Calculations on the reaction Ga(CH3)2* → GaCH3* + CH3* (decomposition of an adsorbed fragment; the group's CH3 moves to a surface In atom that is bonded to its site, and its Ga atom bonds to a surface As atom that is two bonds from its site) at two bonded surface atoms (In-CH3 and As-Ga(CH3)2) on otherwise clean InAs(110) surface (surface cell area 1.57 nm²) with r²SCAN+rVV10 yield a QTAIM (Bader) charge of the reacting As atom at the transition state of -0.89 e, a QTAIM (Bader) charge of the reacting In atom at the transition state of 0.87 e, a QTAIM (Bader) charge of the reacting Ga atom at the transition state of 1.02 e and a QTAIM (Bader) charge of the reacting C atom at the transition state of -0.48 e.